At the r²SCAN+rVV10 level, the removal of one surface atom as Mo(g) on Mo(110) + 4.8 F/nm² (adsorbed on the bare surface) (0.84 nm² cell) (remark: not checked against measurements; an upper bound) shows an E_rem, lowest value among the sites found, any ligands sourced from the surface of 6.16 eV.